First-principles data

hexagonal Al₃PdCa₂ (space group P6₃/mmc), sodium substituting for calcium, 1 in 12 by PBEsol → density of states within about 0.4 eV of the Fermi level 0.427 states/eV per atom
Pd2Au5Zn (space group Pbam), Li substituting for Au (site 2 of 3), 5% Li by WC → density of states within about 0.4 eV of the Fermi level 0.272 states/eV per atom
cubic Ga₂V₃N (space group P4₁32), carbon substituting for nitrogen, 1 in 4 by PBEsol → density of states within about 0.4 eV of the Fermi level 0.607 states/eV per atom
Cu3Au-type Ir₃Nb, sodium substituting for iridium, 1 in 24 by HSE06 → density of states within about 0.4 eV of the Fermi level 0.309 states/eV per atom
tetragonal Al₈CuPtIr₂ (space group P422) by PBEsol → density of states within about 0.4 eV of the Fermi level 0.420 states/eV per atom
cubic Pt₆Mg₂B (space group Fm3̄m), neutral magnesium-site vacancy, 36-atom cell by PBEsol → density of states within about 0.4 eV of the Fermi level 0.564 states/eV per atom
C15 Cr₂Ta by r²SCAN → density of states within about 0.4 eV of the Fermi level 0.947 states/eV per atom
tetragonal GaPdY₂ (space group P4/mmm) by HSE12s → density of states within about 0.4 eV of the Fermi level 0.484 states/eV per atom
hexagonal FeNa₆S₄ (space group P6₃mc) by LDA → density of states within about 0.4 eV of the Fermi level 0.363 states/eV per atom, spin polarisation near the Fermi level -99.00 %, largest spin moment on one atom 3.339 μB
rhombohedral Fe₁₇Y₂ (space group R3̄m), neutral yttrium-site vacancy, 38-atom cell by r²SCAN → density of states within about 0.4 eV of the Fermi level 0.632 states/eV per atom, spin polarisation near the Fermi level -55.93 %, net spin moment of the cell 88.52 μB, largest spin moment on one atom 2.998 μB
orthorhombic HgSn₂PbTe₄ (space group Pmmm), antimony substituting for tin, 1 in 8 by r²SCAN (remark: doubtful: the cells may differ in a second way, such as a distortion that only some of them made, so their differences needn't come from the stated change) → density of states within about 0.4 eV of the Fermi level 0.248 states/eV per atom
tetragonal SnGaAu₄Sb₂ (space group I4/mmm), neutral antimony-on-gold antisite (next to 1 Ga, 4 Sb and 1 Sn), 32-atom cell by SCAN+rVV10 → density of states within about 0.4 eV of the Fermi level 0.403 states/eV per atom
Sr2MgAu4In3 (space group C222) by r²SCAN → density of states within about 0.4 eV of the Fermi level 0.473 states/eV per atom
orthorhombic MnTe₂ (space group Cmcm), neutral interstitial tellurium, 24-atom cell by rVV10 → density of states within about 0.4 eV of the Fermi level 0.475 states/eV per atom, spin polarisation near the Fermi level 2.99 %, net spin moment of the cell 2.224 μB, largest spin moment on one atom 3.341 μB
Y2Rh3PdIn2 (space group P3m1) by r2SCAN+rVV10 → density of states within about 0.4 eV of the Fermi level 0.574 states/eV per atom
trigonal Fe₂ScBa₃O₉ (space group P3̄m1), neutral iron-site vacancy, 30-atom cell by rMS-RPBEl → density of states within about 0.4 eV of the Fermi level 0.246 states/eV per atom, spin polarisation near the Fermi level -85.90 %, net spin moment of the cell 12 μB, largest spin moment on one atom 2.290 μB
orthorhombic Cu₂SrO₃ (space group Cmmm) by LDA → density of states within about 0.4 eV of the Fermi level 0.296 states/eV per atom
La8P4Se3 (space group C2/m) by rev-vdW-DF2 → density of states within about 0.4 eV of the Fermi level 0.609 states/eV per atom
rhombohedral Ni₃IrSc₂ (space group R3̄m) by r²SCAN → density of states within about 0.4 eV of the Fermi level 0.852 states/eV per atom
Ir7Al (space group Fm-3m) by LDA → density of states within about 0.4 eV of the Fermi level 0.825 states/eV per atom
tetragonal Sn₅Mg₂ (space group P4/mbm) by r²SCAN (remark: doubtful) → density of states within about 0.4 eV of the Fermi level 0.427 states/eV per atom
tetragonal Pd₅LaCaAs₂ (space group P4/mmm), neutral interstitial arsenic, 36-atom cell by MGGAC → density of states within about 0.4 eV of the Fermi level 0.363 states/eV per atom
tetragonal SnTi₃ (space group I4/mmm), niobium substituting for titanium (site 1 of 2), 1 in 27 by HSE06 → density of states within about 0.4 eV of the Fermi level 0.750 states/eV per atom
tetragonal Ge₂C (space group I4₁/amd) by r2SCAN-L → density of states within about 0.4 eV of the Fermi level 0.128 states/eV per atom
tetragonal ZnCaBa (space group P4/mmm) by PBEsol → density of states within about 0.4 eV of the Fermi level 0.910 states/eV per atom, shear modulus (Hill average) 13.59 GPa, Young's modulus (Hill average) 33.37 GPa, elastic constant C11 43.07 GPa, elastic constant C12 9.12 GPa, elastic constant C13 12.93 GPa
Pd2AgZn (space group Fm-3m) by MS1 → density of states within about 0.4 eV of the Fermi level 0.224 states/eV per atom
cubic AuRhNb₆ (space group Pm3̄) by HSE06 → density of states within about 0.4 eV of the Fermi level 0.747 states/eV per atom
hexagonal Zn₂Sc (space group P6₃/mmc), magnesium substituting for zinc (6-fold site), 1 in 24 by r²SCAN → density of states within about 0.4 eV of the Fermi level 0.754 states/eV per atom
trigonal Zn₈AgSc₃ (space group P3m1) by r²SCAN → density of states within about 0.4 eV of the Fermi level 0.530 states/eV per atom
hexagonal Zr₂Se (space group P6₃/mmc), tellurium substituting for selenium, 1 in 8 by WC → density of states within about 0.4 eV of the Fermi level 0.617 states/eV per atom
orthorhombic Ni₆MgAs₂P₂ (space group Amm2) by r2SCAN-L → density of states within about 0.4 eV of the Fermi level 0.556 states/eV per atom
HfTi7N8 (space group Cmmm), neutral N interstitial, 32-atom cell by HSE06 → density of states within about 0.4 eV of the Fermi level 0.299 states/eV per atom